Task: estimate the r²SCAN ΔSCF result for a Re–Cl defect pair (ReW–ClSe) in 2H-WSe2 (P63/mmc) (2H polytype, at the measured lattice, charge 0, atom: Cl with 2 W at 2.50 Å, 2 Se at 3.05 Å and 1 Re at 3.15 Å, part of the defect) (remark: such values missed their lab check, which had only other elements).
Answer: Cl 2p core-level shift with respect to Cl_Se in the +1 charge state -2.03 eV, initial-state contribution to the Cl 2p core-level shift relative to substitutional Cl on the Se site in charge state +1 -2.03 eV and final-state screening term in ΔEB(Cl 2p) relative to Cl_Se(q = +1) 0.00 eV

Q: What does r²SCAN ΔSCF give for a Cl–As defect pair (ClC–AsSi) in 4H-SiC (4H polytype, charge +2, on the Si site with 4 C at 1.89 to 1.90 Å and the C site with 4 Si at 1.89 Å, atom: Cl with 3 Si at 2.23 to 2.28 Å and 1 As at 2.76 Å, part of the defect) (remark: such values missed their lab check, which had only other elements)?
A: The Cl 2p core-level shift with respect to Cl_C in the +3 charge state is -0.89 eV, the initial-state contribution to the Cl 2p core-level shift relative to substitutional Cl on the C site in charge state +3 is -0.98 eV and the final-state screening term in ΔEB(Cl 2p) relative to Cl_C(q = +3) is 0.09 eV.

Task: estimate the PBEsol ΔSCF on r²SCAN geometries result for Cl on Se's site next to a vacancy of Zn in zinc-blende ZnSe (F-43m) (charge -1, atom: Cl with 3 Zn at 2.47 to 2.48 Å, part of the defect) (remark: such values missed their lab check, which had only other elements).
Answer: Cl 2p core-level shift with respect to Cl_Se in the +1 charge state -0.72 eV